At the r²SCAN+rVV10 level, octafluorocyclobutane adsorbed on bare monoclinic HfO2(-111) (adsorbed as the whole molecule, 0.76 per square nanometre) shows a minimum F-Hf distance between adsorbate F and surface Hf of 2.61 Å and a largest change in d(C–F) from the free to the adsorbed molecule of 0.023 Å.